## monoclinic LaAlGeO5 (C2/c, No. 15)
r2SCAN meta-GGA results
hole eff. mass (directional harmonic avg.): 2.703 m₀

## Co2Pd5Ni4 (P2/m), Al substituting for Co, 1 in 6
DFT (PBEsol) results
mean density of states in a window of roughly ±0.4 eV centred on EF: 1.263 states/eV per atom
degree of spin polarisation around EF: -48.15 %
total spin moment per cell: 19.67 Bohr magnetons
maximum site-projected spin moment: 1.901 Bohr magnetons

## γ-MnO2 (C2/m), (001) surface, 6.0 Å film
r2SCAN meta-GGA results
remark: not the ground state
ionization energy: 7.28 eV

## V2CS2 (P-3m1), sheet, 3 layers
HSE06+D3(BJ) results
calculated band-gap energy: 0.00 eV

## LiS (Fmmm)
BLYP results
electron effective mass: 0.59 m₀

## monoclinic Cu2HfSe3 (P21/m, No. 11), neutral Se-site vacancy (VSe) (next to 3 Cu and 1 Hf), 24-atom host supercell, chemical potentials taken from the elemental phases
MACE-MPA-0+D3(BJ) (machine-learned potential) results
formation enthalpy: 3.14 eV

## PdSeS (P3m1), sheet, 5 layers
HSE06+D3(BJ) results
remark: doubtful: this k-mesh is coarse for a metal
E_vac − EF: 5.01 eV

## Mg2SbAsSe6 (R3)
r2SCAN+D3(BJ) results
heat of formation: -0.61 eV per atom